PBEsol+DMFT run on rhombohedral In2Pd3Sn3 [#166], at a pressure of 5 GPa finished: calculated band gap = 0.00 eV
PBEsol run on cubic GaS8Ti4 [#216] finished: bulk modulus = 70 GPa